Computed values

## Nb<sub>3</sub>Sb in #223
RPBE results
remark: doubtful
density of states within about 0.2 eV of the Fermi level: 0.472 states/eV per atom

## Sn<sub>2</sub>NiCu<sub>5</sub> in #25, +0.8% axial strain in the [010] direction
DFT-r2SCAN results
density of states within about 0.2 eV of the Fermi level: 0.339 states/eV per atom

## Ti<sub>3</sub>NbGe<sub>4</sub> in #47, applied [100]–[001] shear of +4.5%
DFT-PBE results
density of states within about 0.2 eV of the Fermi level: 0.572 states/eV per atom

## B2 RuSi
DFT-PBEsol results
density of states within about 0.2 eV of the Fermi level: 0.116 states/eV per atom
Drude plasma energy (mean over directions): 5.714 eV
resistivity times mean free path, ρλ (mean over directions): 17.31 10⁻¹⁶ Ω m²

## NiCuAl2 in P4/mmm
DFT-r2SCAN results
density of states within about 0.2 eV of the Fermi level: 0.213 states/eV per atom
mean Fermi velocity: 9.603 10⁵ m/s
shear modulus (Hill average): 75.69 GPa
Young's modulus (Hill average): 195.5 GPa
elastic constant C11: 210.1 GPa
elastic constant C12: 129.5 GPa

## In2Al2N3Sb in P3m1, -3% biaxial strain in the (0001) plane
DFT-r2SCAN results
density of states within about 0.2 eV of the Fermi level: 0.110 states/eV per atom

## NbWS<sub>3</sub>Se, two-dimensional crystal, -0.75% in-plane uniaxial strain perpendicular to the shortest lattice vector
GFN1-xTB (tight binding) results
density of states within about 0.2 eV of the Fermi level: 0.738 states/eV per atom
energy relative to the unstrained cell: 0.334 meV/atom
uniaxial stress, positive in tension: -0.543 N/m

## TiMo in Cmmm
PW91+SOC results
density of states within about 0.2 eV of the Fermi level: 1.214 states/eV per atom
mean Fermi velocity: 4.350 10⁵ m/s

## tetragonal SnP
DFT (LDA) results
density of states within about 0.2 eV of the Fermi level: 0.243 states/eV per atom
mean Fermi velocity: 13.79 10⁵ m/s
energy relative to the P-3m1 structure: -60.31 meV/atom

## half-Heusler BiPtDy
revPBE results
remark: not the ground state
density of states within about 0.2 eV of the Fermi level: 5.341 states/eV per atom
mean Fermi velocity: 0.287 10⁵ m/s
spin polarisation near the Fermi level: -96.64 %
largest spin moment on one atom: 4.772 μB

## Al<sub>2</sub>Ga in #164
DFT-PBE results
density of states within about 0.2 eV of the Fermi level: 0.387 states/eV per atom
mean Fermi velocity: 14.38 10⁵ m/s

## WTi in #11, under biaxial strain of +1% in the (001) plane
DFT (LDA) results
density of states within about 0.2 eV of the Fermi level: 1.163 states/eV per atom
mean Fermi velocity: 3.395 10⁵ m/s
energy relative to the unstrained cell: 2.490 meV/atom
mean in-plane stress, positive in tension: 2.683 GPa